r2SCAN predicts that TiCoBi in F-43m has a highest polar LO phonon frequency of 299 cm^-1.
r2SCAN gives KPrO2 in R-3m a highest polar LO phonon frequency of 496 cm^-1.
r2SCAN gives La6Ge2RuS14 in P3 a highest polar LO phonon frequency of 435 cm^-1.
r²SCAN and r²SCAN+rVV10 gives Mg4Se3S in Pmn21 a highest polar LO phonon frequency of 383 cm^-1.
r2SCAN predicts that Hf3N4 in Fd-3m has a highest polar LO phonon frequency of 720 cm^-1.
r²SCAN and PBEsol+U predicts that FeGa2Se4 in P-42m has a highest polar LO phonon frequency of 289 cm^-1.
r²SCAN and r²SCAN+rVV10 predicts that CsSCN in Pnma has a highest polar LO phonon frequency of 2112 cm^-1.
r²SCAN and r²SCAN+rVV10 gives ZrCl3 in C2/m a highest polar LO phonon frequency of 366 cm^-1.
r²SCAN and r²SCAN+rVV10 gives SrZnCl4 in I41/a a highest polar LO phonon frequency of 315 cm^-1.
r2SCAN predicts that MgSeO4 in Cmcm has a highest polar LO phonon frequency of 993 cm^-1.
r2SCAN predicts that RbSbF6 in R-3 has a highest polar LO phonon frequency of 680 cm^-1.
r2SCAN gives Ba3Al10TiO20 in C2/m a highest polar LO phonon frequency of 986 cm^-1.